DFT results

We ran r²SCAN+rVV10 on an N atom (bonded to C and N, and to Zr of the surface) of intact adsorbed 1,2,4-triazole on hydroxylated monoclinic ZrO2(-111), with 4.5 bridging OH per nm² (coverage 0.75 per nm²) and found that its r(N-C) is 1.33 Å, its N-N bond distance is 1.35 Å, its length of the N-Zr bond to the substrate is 2.42 Å and its vertical distance above the highest heavy atom of the adsorbate-free surface is 0.8 Å.
We ran RPBE//r²SCAN+rVV10 on the reaction Si-O-H* + SiMe3(NMe2) → Si-O-SiMe3* + HNMe2 (next cycle's ligand exchange; following O-H* + SiCl4 → O-SiCl3* + HCl and then O-SiCl3* + H2O → O-SiCl2(OH)* + HCl and then O-SiCl2(OH)* + H2O → O-SiCl(OH)2* + HCl and then O-SiCl(OH)2* + H2O → O-Si(OH)3* + HCl; the grafted Si is bonded to one O of the surface) on α-cristobalite SiO2(101) with a single-silanol density of 4.9 nm⁻² (calculated in a cell of 1.63 square nanometers) (remark: r2SCAN+rVV10 missed its lab check on barriers; a barrierless path may exist) and found that its activation energy from the adsorbed state is 0.90 eV, its ΔE‡ relative to separated reactants is 0.88 eV and its activation barrier for the reverse reaction, starting from the adsorbed products is 1.24 eV.
When the second intermediate in the aqueous cleavage of the Si-O bond of SiF-O at a bridgehead of the cage Si(OSiH2O)3SiH (a cluster model of SiO2) by HF with H3O⁺ (3 further explicit waters, etchant at 1 mol/L, its parts already together, associative path; at this point: adduct) is calculated with B3LYP-D4/C-PCM, the Si-O bond distance (bond to the leaving group) is 2.006 Å.
We ran HSE06 on the point defect Mo_C in Si2CN4 [Aea2] and found that its shortest Mo–N separation, defect charge -1 is 1.75 Å, its displacement of Mo from the lattice site in charge state -1 is 1.23 Å, its shortest Mo–N separation, defect charge -2 is 1.75 Å, its displacement of Mo from the lattice site in charge state -2 is 1.29 Å, its shortest Mo–N separation, defect charge -3 is 1.77 Å and its displacement of Mo from the lattice site in charge state -3 is 1.24 Å.